CsSnF₃ (space group R3m, #160) was studied in HSE, where its calculated band gap equals 4.26 eV.